DFT results

## AlB2-type NbB2 in P6/mmm
r2SCAN results
DOS near E_F (about ±0.2 eV): 0.329 states/eV per atom
average Fermi velocity: 8.409 10⁵ m/s

## LuNiC2 in Amm2, on the lattice of LaNiC2
PBE results
DOS near E_F (about ±0.2 eV): 0.286 states/eV per atom
average Fermi velocity: 4.256 10⁵ m/s

## hexagonal close-packed zinc metal, -2.4% (0001) biaxial strain
PBEsol+D3(BJ) results
DOS near E_F (about ±0.2 eV): 0.198 states/eV per atom
direction-averaged Drude plasma frequency: 9.554 eV
intraband plasma energy for polarisation parallel to the basal plane: 8.615 eV
ħω_p,c: 11.20 eV
direction-averaged ρλ: 8.642 10⁻¹⁶ Ω m²
in-plane ρλ product: 10.15 10⁻¹⁶ Ω m²
experimental value: unstrained Zn (P63/mmc): plasma energy = 10.01 eV, plasma energy = 10 eV

## L12 PtCu3, +2.4% strain along [001], no Poisson relaxation
r2SCAN results
DOS near E_F (about ±0.2 eV): 0.401 states/eV per atom
average Fermi velocity: 5.663 10⁵ m/s
direction-averaged Drude plasma frequency: 6.720 eV
intraband plasma energy for polarisation parallel to the basal plane: 6.749 eV
ħω_p,c: 6.662 eV
direction-averaged ρλ: 8.999 10⁻¹⁶ Ω m²

## tetragonal CuZn2O3 in No. 139
PBEsol results
remark: doubtful
DOS near E_F (about ±0.2 eV): 0.336 states/eV per atom
maximum site-projected spin moment: 0.377 Bohr magnetons

## TiNbB in P3m1, on the lattice of TiNbC
PBE results
DOS near E_F (about ±0.2 eV): 0.714 states/eV per atom
average Fermi velocity: 2.670 10⁵ m/s

## fluorite-type lanthanum dihydride, +0.5% (001) biaxial strain
LDA results
DOS near E_F (about ±0.2 eV): 0.324 states/eV per atom
average Fermi velocity: 5.001 10⁵ m/s

## B2 cobalt monoaluminide in No. 221, uniaxially strained by +1% along [001]
optB88-vdW results
DOS near E_F (about ±0.2 eV): 0.418 states/eV per atom
E_strain: 0.855 meV atom⁻¹
uniaxial stress (tension positive): 2.114 GPa

## rocksalt hafnium(III) nitride, pressure: 6 GPa
r2SCAN results
DOS near E_F (about ±0.2 eV): 0.288 states/eV per atom
average Fermi velocity: 11.48 10⁵ m/s

## hexagonal TiNbN2 in No. 187
r2SCAN results
DOS near E_F (about ±0.2 eV): 0.600 states/eV per atom
average Fermi velocity: 2.436 10⁵ m/s
Voigt–Reuss–Hill shear modulus: 182.3 GPa
Young's modulus E in the Hill approximation: 454.6 GPa
C11: 555.4 GPa
C12: 183.6 GPa

## D03 copper(I) antimonide
PBEsol results
DOS near E_F (about ±0.2 eV): 0.329 states/eV per atom
average Fermi velocity: 6.467 10⁵ m/s

## C15 ScAl2 in Fd-3m
PBEsol+SOC results
DOS near E_F (about ±0.2 eV): 0.607 states/eV per atom